Computed values

crystal	space group	case	theory	remark	result
4H-SiC	P63mc	H on C's site, 4H polytype, quasi-cubic (k) C site, charge +1, H relaxed off the site, no free-carrier scattering, 1e20 defects/cm³, 300 K, relaxation-time approximation	HSE06 (partly with r2SCAN force constants) + T-matrix and Boltzmann transport	the same calculation in r2SCAN missed its lab check on dopants that give free carriers; the defect's scattering is probably a little low; from a small supercell, whose images affect the defect strongly; rough, as an atom is too loosely held to be harmonic	phonon frequency at 50% cumulative lattice thermal conductivity 2.7 THz; mean free path below which phonons carry 50% of the heat 230 nm
alpha-Al2O3	R-3c	Co on Al's site, neutral, 1e20 defects/cm³, 300 K, relaxation-time approximation	PBEsol (partly with r2SCAN force constants) + T-matrix and Boltzmann transport	the same calculation in r2SCAN missed its lab check	phonon frequency at 50% cumulative lattice thermal conductivity 4.6 THz; mean free path below which phonons carry 50% of the heat 49 nm
AlSb (aluminum antimonide)	F4̄3m	vacancy on Al's site, -3 charge state, 1 × 10²⁰ defects per cm³, at 300 K within the relaxation time approximation, excluding scattering by free carriers	HSE06 (partly with r2SCAN force constants) + T-matrix and Boltzmann transport	the same calculation in r2SCAN missed its lab check on dopants that give free carriers; the defect's scattering is probably a little low; the change in the bonds probably reaches beyond the atoms calculated; from a small supercell, whose images affect the defect strongly; a lower structure may have been missed; this charge state may not be the stable one	phonon frequency at 50% cumulative lattice thermal conductivity 0.93 THz; mean free path below which phonons carry 50% of the heat 510 nm
wurtzite aluminum nitride	-	Sr dopant on an Al site (Sr(Al)), -1 charge state, 1 × 10²⁰ defects per cm³, at 300 K within the relaxation time approximation, excluding scattering by free carriers	r2SCAN + T-matrix and Boltzmann transport	this method missed its lab check on dopants that give free carriers; the defect's scattering is probably a little low	phonon frequency at 50% cumulative lattice thermal conductivity 6.0 THz; mean free path below which phonons carry 50% of the heat 60 nm
zincblende GeSi	-	Sb dopant on a Ge site (Sb(Ge)), ordered structure, +1 charge state, defect concentration 1×10²⁰ cm⁻³, 300 K, RTA, electron-phonon scattering neglected	PBEsol (partly with r2SCAN force constants) + T-matrix and Boltzmann transport	the same calculation in r2SCAN missed its lab check on dopants that give free carriers; the real, disordered material conducts heat much less well	phonon frequency at 50% cumulative lattice thermal conductivity 1.6 THz; mean free path below which phonons carry 50% of the heat 850 nm
argutite (germania)	-	relaxation time approximation (RTA), T = 300 K	r2SCAN + Boltzmann transport (3- and 4-phonon and isotope scattering)	-	phonon frequency at 10% cumulative lattice thermal conductivity 1.1 THz; phonon frequency at 50% cumulative lattice thermal conductivity 4.1 THz; phonon frequency at 90% cumulative lattice thermal conductivity 9.7 THz
diamond (carbon)	-	Al interstitial (Alᵢ), -1 charge state, 1 × 10²⁰ defects per cm³, at 300 K within the relaxation time approximation, excluding scattering by free carriers	PBEsol (partly with r2SCAN force constants) + T-matrix and Boltzmann transport	the same calculation in r2SCAN missed its lab check on dopants that give free carriers; from a small supercell, whose images affect the defect strongly	phonon frequency at 50% cumulative lattice thermal conductivity 4.3 THz; mean free path below which phonons carry 50% of the heat 2300 nm
cubic gallium arsenide	-	Fe dopant on a Ga site (Fe(Ga)), neutral defect with 5 unpaired electrons, concentration 1 × 10²⁰ cm⁻³, T = 300 K, RTA	HSE06 (partly with r2SCAN force constants) + T-matrix and Boltzmann transport	the same calculation in r2SCAN missed its lab check; leaves out scattering by the defect's spin or reorientation; the change in the bonds probably reaches beyond the atoms calculated	phonon frequency at 50% cumulative lattice thermal conductivity 1.7 THz; mean free path below which phonons carry 50% of the heat 180 nm
α-Ga2O3	R-3c	P on O's site, charge -1, no free-carrier scattering, 1e20 defects/cm³, 300 K, relaxation-time approximation	r2SCAN + T-matrix and Boltzmann transport	this method missed its lab check on dopants that give free carriers; the defect's scattering is probably a little low	phonon frequency at 50% cumulative lattice thermal conductivity 2.3 THz; mean free path below which phonons carry 50% of the heat 60 nm
zinc-blende InAs	F-43m	Mg on In's site, charge -1, no free-carrier scattering, 1e20 defects/cm³, 300 K, relaxation-time approximation	r2SCAN + T-matrix and Boltzmann transport	this method missed its lab check on dopants that give free carriers; the defect's scattering is probably a little low; the change in the bonds probably reaches beyond the atoms calculated; the host's gap nearly or wholly closes in this functional	phonon frequency at 50% cumulative lattice thermal conductivity 0.98 THz; mean free path below which phonons carry 50% of the heat 370 nm
zincblende gallium phosphide	-	Y dopant on a Ga site (Y(Ga)), 1e20 neutral defects per cm³ at 300 K, in the relaxation time approximation	r2SCAN + T-matrix and Boltzmann transport	this method missed its lab check	phonon frequency at 50% cumulative lattice thermal conductivity 1.4 THz; mean free path below which phonons carry 50% of the heat 280 nm
bixbyite In2O3	Ia-3	Cr on In's site, C2-symmetric In site, charge +1, 2 unpaired electrons, no free-carrier scattering, 1e20 defects/cm³, 300 K, relaxation-time approximation	r2SCAN + T-matrix and Boltzmann transport	this method missed its lab check on dopants that give free carriers; the defect's scattering is probably a little low; leaves out scattering by the defect's spin or reorientation	phonon frequency at 50% cumulative lattice thermal conductivity 1.5 THz; mean free path below which phonons carry 50% of the heat 130 nm